Calculated properties

## an adlayer of atomic H on Mo/Si-terminated tetragonal MoSi2(110), 1.25 nm² cell
harmonic free energies on r2SCAN+rVV10//rev-vdW-DF2 results
remark: not checked against measurements; rough, and ignores reactions
equilibrium areal density of the adsorbate at 200 °C and a H2 pressure of 10 Pa: 0.0 per nm²
equilibrium areal density of the adsorbate at 300 °C and a H2 pressure of 10 Pa: 0.0 per nm²
equilibrium areal density of the adsorbate at 400 °C and a H2 pressure of 10 Pa: 0.0 per nm²

## nitrogen adatom layer on the silicon-terminated Mo5Si3(110) surface, 1.01 nm² surface supercell
harmonic free energies on rev-vdW-DF2 results
remark: not checked against measurements; rough, and ignores reactions; a lower bound, as no denser layer was counted
equilibrium areal density of the adsorbate at 200 °C and a N2 pressure of 10 Pa: 14.9 per nm²

## an adlayer of atomic Cl on Ni/Si-terminated NiSi(010) (axes b < a < c), 1.16 nm² cell
harmonic free energies on RPBE//rev-vdW-DF2 results
remark: not checked against measurements; rough, and ignores reactions
equilibrium areal density of the adsorbate at 200 °C and a Cl2 pressure of 10 Pa: 6.9 per nm²
equilibrium areal density of the adsorbate at 300 °C and a Cl2 pressure of 10 Pa: 6.9 per nm²
equilibrium areal density of the adsorbate at 400 °C and a Cl2 pressure of 10 Pa: 6.9 per nm²

## an adlayer of atomic N on Hf/N-terminated HfN(100), 1.03 nm² cell
harmonic free energies on optB88-vdW//rev-vdW-DF2 results
remark: not checked against measurements; rough, and ignores reactions
equilibrium areal density of the adsorbate at 200 °C and a N2 pressure of 10 Pa: 0.0 per nm²
equilibrium areal density of the adsorbate at 300 °C and a N2 pressure of 10 Pa: 0.0 per nm²
equilibrium areal density of the adsorbate at 400 °C and a N2 pressure of 10 Pa: 0.0 per nm²

## atomic I overlayer on the Co-Si co-terminated (110) face of CoSi2, 1.21 nm² surface supercell
harmonic free energies on optB88-vdW//rev-vdW-DF2 results
remark: not checked against measurements; rough, and ignores reactions
equilibrium areal density of the adsorbate at 400 °C and an I2 pressure of 10 Pa: 5.8 per nm²

## NO overlayer on ZrSi2(021) (Si termination, c < a < b), 0.92 nm² surface supercell
harmonic free energies on optB88-vdW//rev-vdW-DF2 results
remark: not checked against measurements; rough, and ignores reactions; a lower bound, as no denser layer was counted
equilibrium areal density of the adsorbate at 200 °C and a NO pressure of 10 Pa: 10.9 per nm²
equilibrium areal density of the adsorbate at 300 °C and a NO pressure of 10 Pa: 10.9 per nm²
equilibrium areal density of the adsorbate at 400 °C and a NO pressure of 10 Pa: 8.7 per nm²